{"compound": "shorted PbTiO3-based FeCAP (P4mm phase, (001) orientation) with Pt(001) electrodes", "system": "17 cation planes thick, ending in PbO, fcc Pt strained to fit the film, abrupt single-domain model", "method": "RPBE on r2SCAN+rVV10 geometries", "remark": "the same calculation in HSE06 missed its lab check", "electron barrier (interface that the polarization points away from) [eV]": 1.14, "electron barrier (interface that the polarization points toward) [eV]": 0.74, "hole barrier (interface that the polarization points away from) [eV]": 0.64, "hole barrier (interface that the polarization points toward) [eV]": 1.04}
{"compound": "indium zinc oxide (amorphous, 1 In per 1 Zn)", "system": "O atom (of a hydroxyl; neighbours In at 2.15 Å (which has 6 O), In at 2.16 Å (5 O), In at 2.64 Å (6 O); H at 0.970 Å; 0.97 Å from the defect) at interstitial H (charge +1; as a hydroxyl; nearest metals In at 2.5 Å, In at 2.6 Å, In at 2.9 Å, In at 3.2 Å and Zn at 3.2 Å)", "method": "r2SCAN with a full core hole", "remark": "such values missed their lab check; a learned potential made the glass; includes a lasting rearrangement of the glass", "shift of the onset of the O K-edge absorption (relative to the same atom without the defect) [eV]": 2.18, "shift of the centroid of the O K-edge absorption (relative to the same atom without the defect) [eV]": 0.93}